Simulation summary

amorphous phase of In-Ga-Zn-O with 1:3:6 cation stoichiometry, Zn atom (bonded to 4 O and 1 H; to 4 O without the defect; 1.84 Å from the defect) at an O vacancy with one H 3.7 Å away (charge -1; as H on metal; the missing O was bonded to 1 Ga and 3 Zn; the metals nearest to the vacant site are Ga at 1.3 Å, Ga at 1.7 Å, Zn at 2.3 Å, Zn at 3.3 Å and Zn at 3.4 Å) by DFT-r2SCAN (remark: not checked against measurements; a learned potential made the glass; metals trap two of the electrons, and in HSE06 such forms are almost never as stable as charge +1; without the cell's charged background, about 0.2 eV higher per unit of positive charge; with the core hole its sign may differ) → ΔE_B(Zn 1s, initial state) with respect to the pristine-film Zn average 0.18 eV, defect-induced initial-state shift in the Zn 1s binding energy of the same atom 0.14 eV
a-Ga-Zn-O (cation ratio Ga:Zn = 2:1), Zn atom (bonded to 4 O; 3.10 Å from the defect) at an O vacancy (charge +2; the missing O was bonded to 2 Ga and 1 Zn; nearest metals Ga at 2.3 Å, Ga at 2.5 Å, Ga at 2.6 Å, Zn at 3.1 Å and Ga at 3.4 Å) by DFT-r2SCAN (remark: not checked against measurements; a learned potential made the glass; without the cell's charged background, about 0.2 eV higher per unit of positive charge; with the core hole its sign may differ) → ΔE_B(Zn 1s, initial state) with respect to the pristine-film Zn average 0.06 eV, defect-induced initial-state shift in the Zn 1s binding energy of the same atom 0.12 eV
a-Ga-Zn-O (cation ratio Ga:Zn = 1:5), Zn atom (bonded to 4 O; 3.14 Å from the defect) at an O vacancy holding one H (charge +1; as H on metal; the missing O was bonded to 4 Zn; nearest metals Zn at 1.8 Å, Zn at 1.9 Å, Zn at 2.6 Å, Zn at 2.7 Å and Zn at 3.1 Å) by DFT-r2SCAN (remark: not checked against measurements; a learned potential made the glass; without the cell's charged background, about 0.2 eV higher per unit of positive charge; with the core hole its sign may differ) → ΔE_B(Zn 1s, initial state) with respect to the pristine-film Zn average 0.26 eV, defect-induced initial-state shift in the Zn 1s binding energy of the same atom -0.02 eV
a-In-Zn-O (cation ratio In:Zn = 2:1), Zn atom (bonded to 4 O; 2.61 Å from the defect) at interstitial H (charge -1; as a hydroxyl; nearest metals In at 2.4 Å, In at 2.5 Å, In at 2.6 Å, Zn at 2.6 Å and In at 2.9 Å) by DFT-r2SCAN (remark: not checked against measurements; a learned potential made the glass; the structure isn't a minimum in HSE06; it may ionize in a larger cell; metals trap two of the electrons, and in HSE06 such forms are almost never as stable as charge +1; includes a lasting rearrangement of the glass; without the cell's charged background, about 0.2 eV higher per unit of positive charge; with the core hole its sign may differ) → ΔE_B(Zn 1s, initial state) with respect to the pristine-film Zn average 0.20 eV, defect-induced initial-state shift in the Zn 1s binding energy of the same atom 0.40 eV
InGaZnO₄ (amorphous, quench rate = 3 K/ps), Zn atom (bonded to 5 O; 3.16 Å from the defect) at interstitial H (charge +1; as a hydroxyl; nearest metals Ga at 2.4 Å, Zn at 2.5 Å, In at 2.6 Å, In at 3.1 Å and Zn at 3.1 Å) by DFT-r2SCAN (remark: not checked against measurements; a learned potential made the glass; without the cell's charged background, about 0.2 eV higher per unit of positive charge; with the core hole its sign may differ) → ΔE_B(Zn 1s, initial state) with respect to the pristine-film Zn average 0.30 eV, defect-induced initial-state shift in the Zn 1s binding energy of the same atom 0.13 eV
a-Ga-Zn-O (cation ratio Ga:Zn = 1:2), Zn atom (bonded to 4 O; to 5 O without the defect; 2.42 Å from the defect) at an O vacancy holding two H (charge 0; as two H on metals; the missing O was bonded to 1 Ga and 3 Zn; nearest metals Ga at 1.7 Å, Zn at 2.2 Å, Zn at 2.4 Å, Zn at 2.5 Å and Zn at 3.3 Å) by DFT-r2SCAN (remark: not checked against measurements; a learned potential made the glass; includes a lasting rearrangement of the glass; with the core hole its sign may differ) → ΔE_B(Zn 1s, initial state) with respect to the pristine-film Zn average -0.10 eV, defect-induced initial-state shift in the Zn 1s binding energy of the same atom 0.42 eV
a-In-Zn-O (cation ratio In:Zn = 1:3), Zn atom (neighbours O at 1.84, 1.86 and 1.95 Å; nearest metal Zn at 2.91 Å; 2.44 Å from the defect) at interstitial H (charge +1; as a hydroxyl; nearest metals Zn at 2.3 Å, Zn at 2.4 Å, In at 2.6 Å, In at 2.8 Å and In at 2.9 Å) by DFT-r2SCAN (remark: not checked against measurements; a learned potential made the glass; without the cell's charged background, about 0.2 eV higher per unit of positive charge; with the core hole its sign may differ) → ΔE_B(Zn 1s, initial state) with respect to the pristine-film Zn average 0.93 eV, defect-induced initial-state shift in the Zn 1s binding energy of the same atom 0.63 eV
amorphous phase of In-Ga-Zn-O with 2:3:1 cation stoichiometry, Zn atom (bonded to 5 O; 3.92 Å from the defect) at an O vacancy with one H 6.0 Å away (charge -1; as H on metal; the missing O was bonded to 1 In and 2 Ga; the metals nearest to the vacant site are In at 2.0 Å, Zn at 2.3 Å, Ga at 2.5 Å, Ga at 3.0 Å and In at 3.1 Å) by DFT-r2SCAN (remark: not checked against measurements; a learned potential made the glass; it may ionize in a larger cell; metals trap two of the electrons, and in HSE06 such forms are almost never as stable as charge +1; without the cell's charged background, about 0.2 eV higher per unit of positive charge; with the core hole its sign may differ) → ΔE_B(Zn 1s, initial state) with respect to the pristine-film Zn average 0.10 eV, defect-induced initial-state shift in the Zn 1s binding energy of the same atom -0.02 eV
amorphous In-Zn oxide (In:Zn = 1:1), Zn atom (bonded to 4 O; 3.35 Å from the defect) at an O vacancy holding one H (charge -1; as H on metal; the missing O was bonded to 1 In and 2 Zn; nearest metals Zn at 1.7 Å, Zn at 1.9 Å, In at 2.1 Å, Zn at 3.3 Å and Zn at 3.5 Å) by DFT-r2SCAN (remark: not checked against measurements; a learned potential made the glass; it may ionize in a larger cell; metals trap two of the electrons, and in HSE06 such forms are almost never as stable as charge +1; without the cell's charged background, about 0.2 eV higher per unit of positive charge; with the core hole its sign may differ) → ΔE_B(Zn 1s, initial state) with respect to the pristine-film Zn average -0.14 eV, defect-induced initial-state shift in the Zn 1s binding energy of the same atom 0.06 eV
amorphous In-Ga-Zn oxide (In:Ga:Zn = 3:2:1), Zn atom (bonded to 4 O; 2.10 Å from the defect) at an O vacancy (charge +2; the missing O was bonded to 1 In, 1 Ga and 1 Zn; nearest metals Ga at 2.1 Å, Zn at 2.1 Å, In at 2.2 Å, Ga at 3.1 Å and Ga at 3.3 Å) by DFT-r2SCAN (remark: not checked against measurements; a learned potential made the glass; without the cell's charged background, about 0.2 eV higher per unit of positive charge; with the core hole its sign may differ) → ΔE_B(Zn 1s, initial state) with respect to the pristine-film Zn average 0.88 eV, defect-induced initial-state shift in the Zn 1s binding energy of the same atom 0.57 eV
a-Ga-Zn-O (cation ratio Ga:Zn = 1:1), Zn atom (bonded to 4 O; 3.26 Å from the defect) at an O vacancy (charge 0; the missing O was bonded to 2 Ga and 1 Zn; nearest metals Ga at 1.5 Å, Ga at 1.6 Å, Zn at 2.3 Å, Zn at 3.3 Å and Ga at 3.6 Å) by DFT-r2SCAN (remark: not checked against measurements; a learned potential made the glass; with the core hole its sign may differ) → ΔE_B(Zn 1s, initial state) with respect to the pristine-film Zn average 0.18 eV, defect-induced initial-state shift in the Zn 1s binding energy of the same atom 0.15 eV
amorphous phase of In-Ga-Zn-O with 2:1:2 cation stoichiometry, Zn atom (bonded to 4 O; 3.62 Å from the defect) at interstitial H (charge +1; as a hydroxyl; nearest metals Ga at 2.5 Å, Ga at 2.5 Å, Zn at 2.6 Å, In at 2.7 Å and In at 2.7 Å) by DFT-r2SCAN (remark: not checked against measurements; a learned potential made the glass; includes a lasting rearrangement of the glass; without the cell's charged background, about 0.2 eV higher per unit of positive charge; with the core hole its sign may differ) → ΔE_B(Zn 1s, initial state) with respect to the pristine-film Zn average 0.12 eV, defect-induced initial-state shift in the Zn 1s binding energy of the same atom -0.01 eV
amorphous phase of In-Ga-Zn-O with 1:4:1 cation stoichiometry, Zn atom (bonded to 5 O; 3.78 Å from the defect) at interstitial H (charge -1; as a hydroxyl; nearest metals Ga at 2.5 Å, In at 2.7 Å, In at 2.8 Å, In at 3.2 Å and Ga at 3.2 Å) by DFT-r2SCAN (remark: not checked against measurements; a learned potential made the glass; metals trap two of the electrons, and in HSE06 such forms are almost never as stable as charge +1; without the cell's charged background, about 0.2 eV higher per unit of positive charge; with the core hole its sign may differ) → ΔE_B(Zn 1s, initial state) with respect to the pristine-film Zn average -0.07 eV, defect-induced initial-state shift in the Zn 1s binding energy of the same atom 0.04 eV
amorphous In-Zn oxide (In:Zn = 1:2), Zn atom (bonded to 4 O; 3.04 Å from the defect) at an O vacancy holding two H (charge 0; as two H on metals; the missing O was bonded to 2 In and 2 Zn; nearest metals In at 2.1 Å, Zn at 2.2 Å, Zn at 2.4 Å, In at 2.8 Å and Zn at 3.0 Å) by DFT-r2SCAN (remark: not checked against measurements; a learned potential made the glass; includes a lasting rearrangement of the glass; with the core hole its sign may differ) → ΔE_B(Zn 1s, initial state) with respect to the pristine-film Zn average 0.29 eV, defect-induced initial-state shift in the Zn 1s binding energy of the same atom 0.50 eV
amorphous phase of In-Ga-Zn-O with 4:1:1 cation stoichiometry, Zn atom (bonded to 5 O; 3.50 Å from the defect) at interstitial H (charge +1; as a hydroxyl; nearest metals In at 2.5 Å, In at 2.6 Å, In at 2.6 Å, In at 2.7 Å and Ga at 2.8 Å) by DFT-r2SCAN (remark: not checked against measurements; a learned potential made the glass; without the cell's charged background, about 0.2 eV higher per unit of positive charge; with the core hole its sign may differ) → ΔE_B(Zn 1s, initial state) with respect to the pristine-film Zn average 0.14 eV, defect-induced initial-state shift in the Zn 1s binding energy of the same atom 0.11 eV
amorphous phase of In-Ga-Zn-O with 5:1:6 cation stoichiometry, Zn atom (bonded to 3 O; to 4 O without the defect; 2.68 Å from the defect) at an O vacancy (charge 0; the missing O was bonded to 1 In and 3 Zn; nearest metals In at 1.8 Å, Zn at 1.9 Å, Zn at 2.1 Å, Zn at 2.7 Å and Zn at 3.7 Å) by DFT-r2SCAN (remark: not checked against measurements; a learned potential made the glass; with the core hole its sign may differ) → ΔE_B(Zn 1s, initial state) with respect to the pristine-film Zn average 0.85 eV, defect-induced initial-state shift in the Zn 1s binding energy of the same atom 0.73 eV
amorphous phase of In-Ga-Zn-O with 10:1:1 cation stoichiometry, Zn atom (bonded to 4 O and 1 H; to 4 O without the defect; 2.16 Å from the defect) at interstitial H (charge -1; as H on metal; nearest metals In at 1.8 Å, Zn at 2.2 Å, In at 2.8 Å, In at 3.2 Å and In at 3.2 Å) by DFT-r2SCAN (remark: not checked against measurements; a learned potential made the glass; usually not the lowest form at this charge; includes a lasting rearrangement of the glass; without the cell's charged background, about 0.2 eV higher per unit of positive charge; with the core hole its sign may differ) → ΔE_B(Zn 1s, initial state) with respect to the pristine-film Zn average -0.24 eV, defect-induced initial-state shift in the Zn 1s binding energy of the same atom 0.20 eV
amorphous phase of In-Ga-Zn-O with 1:1:2 cation stoichiometry, Zn atom (neighbours O at 1.85, 1.87 and 1.96 Å; nearest metal Zn at 2.94 Å; 2.37 Å from the defect) at an O vacancy (charge +2; the missing O was bonded to 4 Zn; nearest metals Zn at 1.9 Å, Zn at 2.2 Å, Zn at 2.4 Å, Zn at 2.7 Å and Zn at 2.9 Å) by DFT-r2SCAN (remark: not checked against measurements; a learned potential made the glass; without the cell's charged background, about 0.2 eV higher per unit of positive charge; with the core hole its sign may differ) → ΔE_B(Zn 1s, initial state) with respect to the pristine-film Zn average 0.72 eV, defect-induced initial-state shift in the Zn 1s binding energy of the same atom 0.81 eV
amorphous phase of In-Ga-Zn-O with 1:3:2 cation stoichiometry, Zn atom (bonded to 4 O; 3.38 Å from the defect) at interstitial H (charge +1; as a hydroxyl; nearest metals Ga at 2.3 Å, Ga at 2.4 Å, Zn at 2.5 Å, Zn at 2.9 Å and Ga at 3.1 Å) by DFT-r2SCAN (remark: not checked against measurements; a learned potential made the glass; includes a lasting rearrangement of the glass; without the cell's charged background, about 0.2 eV higher per unit of positive charge; with the core hole its sign may differ) → ΔE_B(Zn 1s, initial state) with respect to the pristine-film Zn average 0.02 eV, defect-induced initial-state shift in the Zn 1s binding energy of the same atom 0.00 eV
amorphous In-Ga-Zn oxide (In:Ga:Zn = 1:2:1), Zn atom (bonded to 5 O; to 6 O without the defect; 2.65 Å from the defect) at an O vacancy (charge +2; the missing O was bonded to 2 Ga and 1 Zn; nearest metals Ga at 2.5 Å, Zn at 2.7 Å, Ga at 2.7 Å, Ga at 2.9 Å and Ga at 3.1 Å) by DFT-r2SCAN (remark: not checked against measurements; a learned potential made the glass; without the cell's charged background, about 0.2 eV higher per unit of positive charge; with the core hole its sign may differ) → ΔE_B(Zn 1s, initial state) with respect to the pristine-film Zn average 0.33 eV, defect-induced initial-state shift in the Zn 1s binding energy of the same atom 0.31 eV
amorphous In-Ga-Zn oxide (In:Ga:Zn = 2:1:3), Zn atom (bonded to 3 O; to 4 O without the defect; 1.77 Å from the defect) at an O vacancy (charge 0; the missing O was bonded to 2 In and 2 Zn; nearest metals In at 1.6 Å, Zn at 1.8 Å, In at 2.3 Å, Zn at 2.5 Å and Zn at 3.4 Å) by DFT-r2SCAN (remark: not checked against measurements; a learned potential made the glass; with the core hole its sign may differ) → ΔE_B(Zn 1s, initial state) with respect to the pristine-film Zn average 0.65 eV, defect-induced initial-state shift in the Zn 1s binding energy of the same atom 0.73 eV
a-In-Zn-O (cation ratio In:Zn = 1:5), Zn atom (bonded to 4 O; 3.67 Å from the defect) at an O vacancy holding one H (charge +1; as H on metal; the missing O was bonded to 1 In and 3 Zn; nearest metals In at 2.0 Å, Zn at 2.1 Å, Zn at 2.3 Å, Zn at 3.1 Å and Zn at 3.2 Å) by DFT-r2SCAN (remark: not checked against measurements; a learned potential made the glass; without the cell's charged background, about 0.2 eV higher per unit of positive charge; with the core hole its sign may differ) → ΔE_B(Zn 1s, initial state) with respect to the pristine-film Zn average -0.16 eV, defect-induced initial-state shift in the Zn 1s binding energy of the same atom 0.02 eV
amorphous phase of In-Ga-Zn-O with 3:1:1 cation stoichiometry, Zn atom (bonded to 5 O; 3.99 Å from the defect) at an O vacancy holding two H (charge +2; as one H on metal and a hydroxyl; the missing O was bonded to 1 In and 2 Ga; nearest metals Ga at 1.9 Å, Ga at 2.2 Å, In at 2.8 Å, In at 3.4 Å and In at 3.5 Å) by DFT-r2SCAN (remark: not checked against measurements; a learned potential made the glass; without the cell's charged background, about 0.2 eV higher per unit of positive charge; with the core hole its sign may differ) → ΔE_B(Zn 1s, initial state) with respect to the pristine-film Zn average -0.39 eV, defect-induced initial-state shift in the Zn 1s binding energy of the same atom -0.14 eV